DFT results

Q: What does SCAN give for PdAuSn [F-43m]?
A: The optical reflectivity at a wavelength of 589 nm is 64.87 %, the refractive index at a wavelength of 589 nm is 1.169, the k at 589 nm is 2.933, the refractive index at a wavelength of 193 nm is 1.210 and the k at 193 nm is 1.657.

Task: estimate the DFT (r2SCAN) result for Sc8ZrN6 [R-3] (at 1.5 GPa).
Answer: cell length a 5.557 Å, cell parameter along the c axis 23.67 Å, density 4.210 g/cm³, mean distance to the closest neighbouring atom 2.189 Å, shortest Zr–neighbor distance in the first coordination shell 2.290 Å and maximum distance from Zr to its first-shell neighbors 2.290 Å

Q: What does r2SCAN50 give for TlCu3Se2 [C2/m] (biaxial ε_∥ = -1.5%, (001) plane)?
A: The average volume per atom is 20.3 Å^3/atom.

Task: estimate the HSE12 result for Hf2AuAl [I4/mmm].
Answer: calculated bandgap energy 0.00 eV

Task: estimate the PET-OMAD-S (machine-learned potential) result for Ti6CdSn [Pmm2].
Answer: lowest zone-center optical phonon frequency (negative if imaginary) 79.78 cm^-1

Task: estimate the DFT (r2SCAN) result for ordered Sc0.5Ga0.25Al0.25N [P4mm].
Answer: calculated bandgap energy 0.72 eV

Task: estimate the MACE-MPA-0 (machine-learned potential) result for Co9AuSn2 [P-3m1].
Answer: C11 265.8 GPa, C12 152.2 GPa, C13 129.8 GPa, C33 276.5 GPa and C44 27.73 GPa

Task: estimate the rVV10 result for MgMnSi [P4/nmm] (-1.2% uniaxial strain along [001]).
Answer: density of states within about 0.2 eV of the Fermi energy 0.562 states/eV per atom, spin polarization P close to the Fermi level -12.39 %, largest local magnetic moment (spin contribution) 1.791 μ_B, magnetocrystalline anisotropy energy (positive for an easy axis) 0.076 meV atom⁻¹, magnetocrystalline anisotropy energy per unit volume (positive values favor an easy axis) 0.792 MJ/m³ and orbital moment m_orb of the most strongly magnetic element 0.032 μ_B

Q: What does CHGNet 0.3.0 (machine-learned potential) give for Sr2FeCuO4 [C2/m] (at a pressure of 4.5 GPa) (remark: doubtful: it relaxed to a cell whose proportions differ from the given one's by over 8%)?
A: The average volume per atom is 14.2 Å^3/atom.

Task: estimate the GFN1-xTB (tight binding) result for ordered W0.75Mo0.25S2 [Imm2] (biaxial ε_∥ = -3%, (010) plane) (remark: doubtful: it relaxed to a cell whose proportions differ from the given one's by over 8%).
Answer: electron effective mass m* 0.90 m₀

Task: estimate the DFT (r2SCAN) result for ordered Sn0.25Ge0.75 [P-4m2].
Answer: ΔE_f 0.05 eV per atom

Q: What does WC give for CoPtAs [F-43m]?
A: The magnetic moment is 0.00 μB/atom.

Q: What does DFT (PBEsol) give for Rh4PdSi2 [R-3m]?
A: The lowest zone-center optical phonon frequency (negative if imaginary) is 128.3 cm^-1.

Task: estimate the DFT (r2SCAN) result for Mo4Ru3Al [Pmmm] (using the Ti4Ru3Al cell parameters).
Answer: density of states within about 0.2 eV of the Fermi energy 1.334 states/eV per atom

Q: What does DFT (LDA) give for Cu5Al2 [I4/mmm] (at a pressure of 2.5 GPa)?
A: The density of states within about 0.2 eV of the Fermi energy is 0.253 states/eV per atom.

Q: What does rVV10 give for oxammite (C2H10N2O5)?
A: The electron effective mass m* is 1.77 m₀.